Formula & Symmetry & Functional & Magnetic moment per atom [μB/atom] \\
\hline
Na$_5$Co$_7$F$_{24}$ & P-1 & r2SCAN+U & 0.6 \\